Computed values

We ran HISS on the sulfur-hydrogen pair (S$_\text{O}$–H$_\text{i}$) in alpha-quartz SiO$_{2}$ (space group P3$_{2}$21, No. 154) (μ$_{tot}$(q = 0) = 1 μB, μ$_{tot}$(q = -1) = 0 μB, q = -1 in a metastable atomic configuration) (remark: one charge is never the lowest (negative U); one vibration describes it poorly; such barriers missed their lab check, and real ones can be far lower) and found that its classical electron capture barrier at charge 0 from the configuration coordinate diagram is 0.17 eV, its Marcus barrier height for electron trapping at the defect with charge 0 is 0.05 eV and its Marcus activation energy for hole capture by the defect in charge state -1 is 0.76 eV.
When a tin substitutional on zinc in ZnTe (spin state with total moment 1 μB for defect charge +1 and 0 μB for defect charge 0) is calculated with r2SCAN (remark: such barriers missed their lab check, and real ones can be far lower), the classical electron capture barrier at charge +1 from the configuration coordinate diagram is 0.59 eV, the Marcus barrier height for electron trapping at the defect with charge +1 is 0.62 eV, the classical activation energy for hole capture at charge 0, from the CC diagram is 0.43 eV and the Marcus activation energy for hole capture by the defect in charge state 0 is 0.32 eV.
When a divacancy (V2) (V$_\text{C}$–V$_\text{C}$) in diamond (C) (spin state with total moment 0 μB for defect charge +2 and 1 μB for defect charge +1) is calculated with r2SCAN (remark: one charge would lose its carrier to a band; such barriers missed their lab check, and real ones can be far lower), the classical activation energy for hole capture at charge +1, from the CC diagram is 0.17 eV and the Marcus activation energy for hole capture by the defect in charge state +1 is 0.17 eV.
When a manganese substitutional on aluminum in α-Al$_{2}$O$_{3}$ (space group R$\bar{3}$c, No. 167) (spin state with total moment 3 μB for defect charge +1 and 4 μB for defect charge 0) is calculated with r2SCAN (remark: a lower electronic state was found; from an extrapolated curve; such barriers missed their lab check, and real ones can be far lower), the classical electron capture barrier at charge +1 from the configuration coordinate diagram is 1.80 eV.
When the copper-vacancy pair (Cu$_\text{Zn}$–V$_\text{O}$) in ZnO (spin state with total moment 1 μB for defect charge 0 and 0 μB for defect charge -1) is calculated with HSE06 (remark: one charge is never the lowest (negative U); the carrier changes its orbital on the way; from an extrapolated curve; such barriers missed their lab check, and real ones can be far lower), the classical activation energy for hole capture at charge -1, from the CC diagram is 0.22 eV.
We ran DD-r²SCAN on a platinum substitutional on gallium in GaP (spin state with total moment 2 μB for defect charge +1 and 3 μB for defect charge 0) (remark: the spin is unsure; from an extrapolated curve; such barriers missed their lab check, and real ones can be far lower) and found that its classical activation energy for hole capture at charge 0, from the CC diagram is 0.13 eV.
We ran DD-r²SCAN on the aluminum-vacancy pair (Al$_\text{Ga}$–V$_\text{Zn}$) in monoclinic InGaZnO$_{4}$ (space group P2/m, No. 10) (ordered cation arrangement, net magnetization 1 μB (q = -1), 0 μB (q = -2)) (remark: one charge is never the lowest (negative U); the carrier changes its orbital on the way; such barriers missed their lab check, and real ones can be far lower) and found that its classical electron capture barrier at charge -1 from the configuration coordinate diagram is 0.10 eV, its Marcus barrier height for electron trapping at the defect with charge -1 is 0.18 eV and its Marcus activation energy for hole capture by the defect in charge state -2 is 0.05 eV.
We ran DD-r²SCAN on the fluorine-lutetium pair (F$_\text{O}$–Lu$_\text{Hf}$) in monoclinic HfO$_{2}$ (space group P2$_{1}$/c, No. 14) (at the O site with 3 Hf neighbors (average distance 2.08 Å), spin moment 0 μB in the 0 charge state and 1 μB in the -1 charge state) (remark: depends on the cell's size; the carrier changes its orbital on the way; from an extrapolated curve; such barriers missed their lab check, and real ones can be far lower) and found that its classical electron capture barrier at charge 0 from the configuration coordinate diagram is 0.07 eV and its Marcus barrier height for electron trapping at the defect with charge 0 is 0.09 eV.
When Fe on Ga's site next to a vacancy of Ga in wurtzite GaN (space group P63mc) (net spin 3 μB at charge +1 and 2 μB at charge 0) is calculated with r2SCAN (remark: the spin is unsure; may be a broken-symmetry spin state; such barriers missed their lab check, and real ones can be far lower), the classical activation energy for hole capture at charge 0, from the CC diagram is 0.01 eV and the Marcus activation energy for hole capture by the defect in charge state 0 is 0.01 eV.
When the boron-silicon pair (B$_\text{Si}$–Si$_\text{i}$) in Si (spin state with total moment 0 μB for defect charge +1 and 1 μB for defect charge 0) is calculated with HSE06 (remark: one charge is never the lowest (negative U); the carrier changes its orbital on the way; from an extrapolated curve; such barriers missed their lab check, and real ones can be far lower), the classical electron capture barrier at charge +1 from the configuration coordinate diagram is 0.15 eV, the Marcus barrier height for electron trapping at the defect with charge +1 is 0.10 eV and the Marcus activation energy for hole capture by the defect in charge state 0 is 0.03 eV.
When the fluorine-vacancy pair (F$_\text{O}$–V$_\text{Ga}$) in β-Ga$_{2}$O$_{3}$ (Ga site with 4 O neighbours at a mean 1.84 Å and O site with 3 Ga neighbours at a mean 1.91 Å, magnetic moment 1 μ_B at q = -1 and 0 μ_B at q = -2, metastable configuration at q = -2) is calculated with r2SCAN (remark: the host also self-traps holes; from an extrapolated curve; such barriers missed their lab check, and real ones can be far lower), the classical activation energy for hole capture at charge -2, from the CC diagram is 0.12 eV.
We ran r2SCAN on As on O's site in bixbyite In2O3 (space group Ia-3) (net spin 1 μB at charge +2 and 0 μB at charge +1) (remark: it has rearranged away from the named sites; one charge is never the lowest (negative U); the host also self-traps holes; such barriers missed their lab check, and real ones can be far lower) and found that its classical activation energy for hole capture at charge +1, from the CC diagram is 0.02 eV and its Marcus activation energy for hole capture by the defect in charge state +1 is 0.01 eV.
We ran HISS on the zinc-vacancy pair (Zn$_\text{Ga}$–V$_\text{Ga}$) in GaAs (spin state with total moment 0 μB for defect charge -2 and 1 μB for defect charge -3) (remark: the same atoms are lower as another defect; the spin is unsure; a lower electronic state was found; the pair isn't bound at some charges; one vibration describes it poorly; such barriers missed their lab check, and real ones can be far lower) and found that its classical electron capture barrier at charge -2 from the configuration coordinate diagram is 0.01 eV.
We ran HISS on the gallium-vacancy pair (Ga$_\text{Si}$–V$_\text{Si}$) in 4H-SiC (hh configuration (hexagonal Si site + hexagonal Si site), total magnetic moment 2 μB for q = -1 and 3 μB for q = -2) (remark: the same atoms are lower as another defect; the spin is unsure; may be a broken-symmetry spin state; the pair isn't bound at some charges; such barriers missed their lab check, and real ones can be far lower) and found that its classical electron capture barrier at charge -1 from the configuration coordinate diagram is 1.59 eV and its Marcus barrier height for electron trapping at the defect with charge -1 is 1.41 eV.
When a magnesium substitutional on germanium in hexagonal GeO$_{2}$ (μ$_{tot}$(q = 0) = 0 μB, μ$_{tot}$(q = -1) = 1 μB, q = 0 in a metastable atomic configuration) is calculated with HISS (remark: it has rearranged away from the named sites; a lower electronic state was found; one vibration describes it poorly; such barriers missed their lab check, and real ones can be far lower), the classical activation energy for hole capture at charge -1, from the CC diagram is 0.25 eV.
When Sc on Ti's site in anatase TiO2 (space group I41/amd) (net spin 0 μB at charge +1 and 1 μB at charge 0) is calculated with r2SCAN (remark: the same atoms are lower as another defect; the spin is unsure; may be a broken-symmetry spin state; the carrier's state changes on the way, so the curve is extrapolated; the carrier changes its orbital on the way; from an extrapolated curve; such barriers missed their lab check, and real ones can be far lower), the classical electron capture barrier at charge +1 from the configuration coordinate diagram is 0.58 eV and the Marcus barrier height for electron trapping at the defect with charge +1 is 0.83 eV.